DFT results

| crystal | symmetry | case | functional | total magnetic moment per atom [μB per atom] |
|---|---|---|---|---|
| monoclinic FeOsO4 | No. 12 | - | PBE+U | 0.63 |
| orthorhombic CoCuAl | No. 74 | at 4 GPa | PBE | 0.29 |
| Co3NiTi2 | Amm2 | on the lattice of Co3NiIn2 | TPSS | 0.39 |
| FeBiSbTe4 | - | atomically thin sheet | PBE | 0.57 |